DFT results

HSE06 hybrid DFT predicts that ZrTe4 (I41/a) has a calculated minimum direct band gap of 1.32 eV and a calculated band gap including spin-orbit coupling of 1.08 eV. HSE06 hybrid DFT predicts that orthorhombic Y2Te2S (Fddd) has a calculated minimum direct band gap of 1.49 eV and a calculated band gap including spin-orbit coupling of 1.10 eV. HSE06 hybrid DFT gives Ba2Lu(BO3)2Cl (P21/m) a calculated minimum direct band gap of 6.00 eV. HSE06 hybrid DFT predicts that rhombohedral ZnHfO3 (R-3c) has a calculated minimum direct band gap of 5.24 eV, a calculated band gap including spin-orbit coupling of 5.20 eV, a mass density of 8.17 g/cm3 and an energy relative to the most stable decomposition products of 80 meV/atom. HSE06 hybrid DFT gives Cu2HgGeSeS3 (Cm) a calculated minimum direct band gap of 0.97 eV and a calculated band gap including spin-orbit coupling of 0.96 eV. HSE06 hybrid DFT predicts that La2MgMnO6 (R-3) has a calculated minimum direct band gap of 4.22 eV and a calculated band gap including spin-orbit coupling of 4.07 eV. HSE06 hybrid DFT gives tetragonal AgCuCdSiS4 (I-4) a calculated minimum direct band gap of 2.15 eV. HSE06 hybrid DFT gives hexagonal Mg2ZnBN3 (P63/mmc) a calculated minimum direct band gap of 2.08 eV.